Simulation summary

## triclinic Ag2Mo2O7
r²SCAN results
4d orbital population per Ag atom (occupied states): 9.8
Ag 4d-band center vs. VBM (occupied states): -1.55 eV
4d orbital population per Mo atom (occupied states): 3.4
Mo 4d-band center vs. VBM (occupied states): -4.98 eV
2p orbital population per O atom (occupied states): 4.8
O 2p-band center vs. VBM (occupied states): -3.51 eV

## Ac2AsH2I [P-3m1]
r²SCAN results
effective mass of holes in the a–b plane: 0.35 m0

## CsMnF4 [P4/n]
r2SCAN+U results
mean Bader basin volume V_Bader of Cs: 33.1 Å³
mean Bader basin volume V_Bader of Mn: 7.7 Å³
mean Bader basin volume V_Bader of F: 14.9 Å³

## LiSnAsF6 [P3]
r2SCAN+rVV10 results
principal component of the electric field gradient at the lithium site: 0.082 ×10²¹ V/m²
Li quadrupolar asymmetry parameter ηQ: 0.00
Li quadrupolar coupling magnitude: 0.079 MHz
frequency of the uppermost Li NQR line: 0.040 MHz
principal component of the electric field gradient at the tin site: -24.6 ×10²¹ V/m²
Sn quadrupolar asymmetry parameter ηQ: 0.00

## KTl2CeBr6 [P21/c]
r2SCAN+U results
magnetic moment: 0.1 Bohr magnetons per atom

## Hf [P63/mmc]
r²SCAN results
DOS at EF: 1.16 per eV per atom

## Pt2NiIn [I4/mmm]
r²SCAN results
In quadrupolar coupling magnitude: 81.3 MHz
frequency of the uppermost In NQR line: 13.2 MHz

## NpBr2Cl2 [Cmmm]
r2SCAN+rVV10 results
electron m* (∥ c): 5.4 m0